r²SCAN+U gives ilmenite-type CuVO3 [R-3, #148] an elongation of the equilibrium morphology of 1, a particle flatness (Wulff model) of 1.49, a largest {hkl} Wulff area fraction of 37 %, a surface energy weighted by Wulff facet area fractions of 0.58 J m⁻², a formation energy of a 5 nm nanoparticle of -1.748 eV per atom and a sphericity of the Wulff shape of 0.91. r²SCAN+rVV10 gives Ba3P6O6N8 [P-3, #147] an elongation of the equilibrium morphology of 1.11, a particle flatness (Wulff model) of 1, a largest {hkl} Wulff area fraction of 47 %, a surface energy weighted by Wulff facet area fractions of 1.04 J m⁻², a formation energy of a 5 nm nanoparticle of -1.749 eV per atom and a sphericity of the Wulff shape of 0.90.